Computed values

- willemite-II Si3N4 (space group I-43d): non-SCC DFTB (tight binding) relative energy E<sub>rel</sub> (reference: P31c structure) 15.77 meV per atom
- beta-Ge<sub>3</sub>N<sub>4</sub> (space group P6<sub>3</sub>/m, #176), P63/m starting geometry: PET-MAD-S 1.6+D3(BJ) (machine-learned potential) relative energy E<sub>rel</sub> (reference: P31c structure) 0.20 meV per atom
- Sn3N4 (space group I-43d): WC (remark: doubtful: it includes the strain energy of another functional's geometry) relative energy E<sub>rel</sub> (reference: P31c structure) -25.54 meV per atom